Simulation summary

At the HSE level, LaAg2F11 (Ibam) shows a computed bandgap energy of 1.93 eV.

According to r2SCAN+rVV10, PtBr2Cl6 (C2/c) has a computed bandgap energy of 0.73 eV.